CdI2-type tin diselenide
functional: PBEsol, with HSE06's band energies
weighted electron mobility, the mobility times the density-of-states mass to the power 3/2: 190 cm²/(V s)
electron mobility along c, where the crystal is tetragonal, trigonal or hexagonal: 190 cm²/(V s)

cooperite (platinum(II) sulfide)
functional: PBEsol, with HSE06's band energies
weighted electron mobility, the mobility times the density-of-states mass to the power 3/2: 340 cm²/(V s)
weighted hole mobility, the mobility times the density-of-states mass to the power 3/2: 250 cm²/(V s)
hole mobility in the basal plane, where the crystal is tetragonal, trigonal or hexagonal: 440 cm²/(V s)
electron mobility along c, where the crystal is tetragonal, trigonal or hexagonal: 580 cm²/(V s)
ambipolar mobility: 370 cm²/(V s)